First-principles data

formula	case	method	remark	min. E_f over sites (charge state +1) [eV]	most-stable-site formation energy (charge -1, only hydridic H counted at -1) [eV]
hydrogen interstitial defect in a-In-Zn-O, In/Zn = 1/1	sample mean, EF at the conduction-band edge, referenced to ½H2	HSE06 (relaxed in HSE06)	a learned potential made the glass; not checked against measurements	-1.35	0.81